PBE run on In4As3Sb (Pmm2) finished: mean atomic volume = 31.0 Å³/atom
PBE run on Pr2Mn3Ge (Ama2) finished: mean atomic volume = 19.4 Å³/atom